According to r²SCAN, lead on the bismuth site (PbBi) (next to 1 Bi, 6 Ca and 1 Zn) in Ca$_{2}$Zn$_{2}$Bi$_{3}$ (P$\bar{1}$, No. 2) (1 of 12 replaced) has a density of states within about 0.4 eV of the Fermi energy of 0.154 states/eV per atom.
At the r²SCAN level, MgZr$_{5}$In$_{6}$ (P$\bar{1}$, No. 2) shows a cell parameter a of 5.453 Å, a b of 6.280 Å and a length of lattice vector c of 8.274 Å.
According to rVV10, lead on the bismuth site (PbBi) (site 3 of 3) in ScBi$_{3}$Sb$_{2}$Te$_{9}$ (P3m1, No. 156) (1 of 9 replaced) has a calculated largest gap near E$_{F}$ of 0.237 eV and a calculated occupied-unoccupied gap of 0.000 eV.
At the PBEsol level, the neutral carbon vacancy (VC) (5-fold site) in Hf$_{6}$C$_{5}$ (R$\bar{3}$m, No. 166) (33-atom supercell) shows a density of states within about 0.4 eV of the Fermi energy of 0.383 states/eV per atom.
At the PBEsol+D3 level, a neutral O vacancy in Ba4Bi2O (P21/m) (28-atom cell) shows a total magnetization of the cell of 0.000 μ_B and a max. atomic spin moment m$_{s}$ of 0.000 μ_B.
According to PBEsol, a (11$\bar{2}$0)-oriented Na$_{3}$LaCl$_{6}$ surface (R$\bar{3}$, No. 148) (14.0 Å thin film) has an ionization energy of 6.9 eV.
At the HSEsol level, a (110)-oriented Zr$_{4}$CN$_{3}$ surface (P4/mmm, No. 123) (6.9 Å thin film) (remark: doubtful: it includes the strain energy of another functional's geometry) shows a γ$_{surf}$ of 1.7 J/m².
At the PET-MAD-S 1.6 (machine-learned potential) level, La$_{2}$Rh$_{3}$CuGa$_{4}$ (P$\bar{4}$m2, No. 115) shows a formation enthalpy of -0.8 eV atom⁻¹.
At the r²SCAN level, the (001) surface of YScSi (I4/mmm) (7.6 Å film) shows a γ$_{surf}$ of 1.0 J/m².
According to PET-MAD-S 1.6 (machine-learned potential), lutetium on the calcium site (LuCa) in CaZnHf$_{2}$N$_{4}$ (Cmcm, No. 63) (1 of 4 replaced) has a substitution energy of -0.4 eV.
According to PET-OMat-S (machine-learned potential), TiNiCu$_{2}$ (P4/nmm, No. 129) (remark: without LO-TO splitting) has a highest Γ-point phonon frequency of 281 1/cm.
According to mTASK, InAl3As4 (P-4m2) has a calculated largest gap near E$_{F}$ of 2.264 eV and a calculated occupied-unoccupied gap of 2.264 eV.
At the rev-vdW-DF2 level, a thin (100)-oriented layer of LaPdSb$_{2}$ (slab thickness of about 9 Å) shows a density of states within about 0.2 eV of the Fermi energy of 0.707 states/eV per atom.
According to BEEF-vdW, ScSbTe (Pnma, No. 62) (remark: doubtful: it includes the strain energy of another functional's geometry) has a formation enthalpy of -0.8 eV atom⁻¹.
According to PBEsol, a neutral Fe-on-Co antisite in Fe3RhCo2 (P4/mmm) (24-atom cell) has a density of states within about 0.4 eV of the Fermi energy of 0.873 states/eV per atom, a spin polarization ratio near the Fermi energy of -50.68 %, a total magnetization of the cell of 52.56 μ_B and a max. atomic spin moment m$_{s}$ of 2.938 μ_B.
According to HSE06, Cl substituting for S (4-fold site) in V3S4 (P63/m) (1 in 16) has a substitution energy of 0.1 eV.
According to PBEsol, a (010)-oriented Pt$_{2}$B surface (Pnnm, No. 58) (8.4 Å thin film) has a work function of 5.1 eV.
According to PBEsol, TiSiC$_{2}$ (P$\bar{4}$m2, No. 115) has a formation enthalpy of -0.1 eV atom⁻¹.
According to r2SCAN+SOC, Se substituting for N (site 6 of 6) in HfZr4NbN6 (P3m1) (1 in 18) has a substitution energy of 3.3 eV.
According to r²SCAN, the (110) surface of Ti3PN (Cmcm) (9.1 Å film) has a density of states within about 0.2 eV of the Fermi energy of 0.691 states/eV per atom.
According to PBEsol, YCu$_{2}$Zn$_{3}$ (P6/mmm, No. 191) has a density of states within about 0.4 eV of the Fermi energy of 0.456 states/eV per atom.
According to r2SCAN+rVV10, sodium on the tantalum site (NaTa) (site 2 of 2) in 6R-TaS$_{2}$ (1 of 8 replaced) has a substitution energy of 3.7 eV.
At the r²SCAN level, a (010)-oriented MgBe$_{2}$S$_{3}$ surface (Cc, No. 9) (16.4 Å thin film) shows a γ$_{surf}$ of 0.6 J/m².
According to HSE06, the neutral ruthenium vacancy (VRu) in Mo$_{2}$RuNiSi$_{2}$ (R3m, No. 160) (24-atom supercell) has a density of states within about 0.4 eV of the Fermi energy of 0.379 states/eV per atom, a spin polarization ratio near the Fermi energy of 62.38 %, a total magnetization of the cell of 3.99 μ_B and a max. atomic spin moment m$_{s}$ of 0.747 μ_B.